Ge3Si11 (Cm), neutral Si vacancy (site 10 of 11), 56-atom cell, Ge-rich
functional: DFT (PBEsol)
formation energy: 3.39 eV

HfZrTi2Se8 (hafnium zirconium titanium selenide) (Pm), neutral Ti monovacancy (site 1 of 2), 24-atom cell, from the pure elements
functional: DFT (PBE)
formation energy: 4.52 eV

NbWS3Se (P1), neutral Nb on the W site (next to 3 S and 3 Se), 24-atom cell, from the pure elements
functional: r²SCAN+D3(BJ)+SOC
remark: doubtful: it includes the strain energy of another functional's geometry
formation energy: -0.97 eV

WSiC2 (P6_3mc), neutral Si monovacancy, 32-atom cell, from the pure elements
functional: SevenNet-l3i5 (machine-learned potential)
formation energy: 4.90 eV

InGa3SeS3 (P3m1), neutral In-on-Ga antisite (site 1 of 3), 32-atom cell, from the pure elements
functional: r²SCAN+D3(BJ)-ATM
formation energy: 0.19 eV

cubic perovskite BaNbO3, neutral Ba monovacancy, 40-atom cell, from the pure elements
functional: DFT (PBE)
remark: doubtful: it includes the strain energy of another functional's geometry
formation energy: 1.93 eV

TiNb2MoN4 (titanium niobium molybdenum nitride) (P2/m), neutral interstitial H, 32-atom cell, from the pure elements
functional: SevenNet-0 (machine-learned potential)
formation energy: 1.62 eV

intermetallic CoNi3 (Cmmm), neutral Ni on the Co site, 32-atom cell, Co-rich
functional: DFT (PBEsol)
formation energy: -0.08 eV

MgZnO2 (magnesium zinc oxide) (Pmc2_1), neutral O monovacancy (site 1 of 2), 32-atom cell, from the pure elements
functional: r2SCAN meta-GGA
formation energy: 5.18 eV

rock-salt NaCl (Fm-3m), neutral Cl vacancy, 32-atom cell, Cl-rich
functional: DFT (PBE)
formation energy: 4.65 eV

PdSeS (P21/c), neutral S vacancy, 24-atom cell, from the pure elements
functional: PW91
remark: doubtful: it includes the strain energy of another functional's geometry
formation energy: 1.91 eV

Cd5ZnO6 (cadmium zinc oxide) (P-3m1), neutral Cd monovacancy (site 1 of 3), 36-atom cell, from the pure elements
functional: DFT-LDA
remark: doubtful
formation energy: 4.11 eV